{"compound": "cobalt nickel hydride CoNi₄H", "space_group": "P2/m, No. 10", "method": "r2SCAN meta-GGA", "magnetization M [μB/atom]": 0.69}
{"compound": "barium lutetium oxide BaLu₂O₄", "space_group": "Pnma, No. 62", "method": "r²SCANh", "magnetization M [μB/atom]": 0.00}
{"compound": "As₃Se₄", "space_group": "C2/m, No. 12", "method": "r²SCAN+rVV10", "magnetization M [μB/atom]": 0.00}
{"compound": "GeO₈Ti₃", "space_group": "Immm, No. 71", "method": "r²SCAN+rVV10", "magnetization M [μB/atom]": 0.00}
{"compound": "Mg2ScO3", "space_group": "Immm", "method": "r2SCAN meta-GGA", "magnetization M [μB/atom]": 0.00}
{"compound": "AlB2", "space_group": "P6/mmm", "method": "r²SCAN+rVV10", "magnetization M [μB/atom]": 0.00}
{"compound": "calcium lanthanum platinum phosphide CaLaPt₂P₂", "space_group": "P3̄m1, No. 164", "method": "r2SCAN meta-GGA", "magnetization M [μB/atom]": 0.00}
{"compound": "ZnInAsTe", "space_group": "Pmn21", "method": "r²SCAN+rVV10", "magnetization M [μB/atom]": 0.00}
{"compound": "LiC6", "space_group": "P6/mmm", "method": "r2SCAN meta-GGA", "magnetization M [μB/atom]": 0.00}
{"compound": "Cu₂MnS₄Si", "space_group": "Pmn2₁, No. 31", "method": "r2SCAN meta-GGA", "magnetization M [μB/atom]": 0.00}
{"compound": "Ag2ZnSiSe4", "space_group": "I-4", "method": "r2SCAN meta-GGA", "magnetization M [μB/atom]": 0.00}
{"compound": "Ta-Nb compound Ta₃Nb", "space_group": "Fm3̄m, No. 225", "method": "r²SCAN+rVV10", "magnetization M [μB/atom]": 0.00}
{"compound": "Pd-In-Sn compound Pd₃InSn", "space_group": "Cmcm, No. 63", "method": "r2SCAN meta-GGA", "magnetization M [μB/atom]": 0.00}
{"compound": "niobium gallium carbide Nb₃GaC", "space_group": "Cmcm, No. 63", "method": "r2SCAN meta-GGA", "magnetization M [μB/atom]": 0.00}
{"compound": "yttrium aluminum silicide Y₆AlSi₂", "space_group": "Immm, No. 71", "method": "r2SCAN meta-GGA", "magnetization M [μB/atom]": 0.03}
{"compound": "HfSe", "space_group": "P-6m2", "method": "r2SCAN meta-GGA", "magnetization M [μB/atom]": 0.00}
{"compound": "lanthanum platinum boride LaPt₆B₂", "space_group": "P6/mmm, No. 191", "method": "r2SCAN meta-GGA", "magnetization M [μB/atom]": 0.00}
{"compound": "O₆SbTiY", "space_group": "P312, No. 149", "method": "r²SCANh", "magnetization M [μB/atom]": 0.00}
{"compound": "titanium niobium oxide TiNb₃O₆", "space_group": "R3̄, No. 148", "method": "r²SCAN+U", "magnetization M [μB/atom]": 0.00}
{"compound": "Fe-Al compound Fe₅Al₄", "space_group": "I4/mmm, No. 139", "method": "r2SCAN meta-GGA", "magnetization M [μB/atom]": 1.38}
{"compound": "CaGe3", "space_group": "I4/mmm", "method": "r2SCAN meta-GGA", "magnetization M [μB/atom]": 0.00}
{"compound": "Sr-Rh-Al compound Sr₂Rh₂Al", "space_group": "C2/c, No. 15", "method": "r2SCAN meta-GGA", "magnetization M [μB/atom]": 0.00}
{"compound": "As₂O₆S", "space_group": "P2₁2₁2, No. 18", "method": "r²SCAN+rVV10", "magnetization M [μB/atom]": 0.00}
{"compound": "LaPS", "space_group": "Pnma", "method": "r2SCAN meta-GGA", "magnetization M [μB/atom]": 0.00}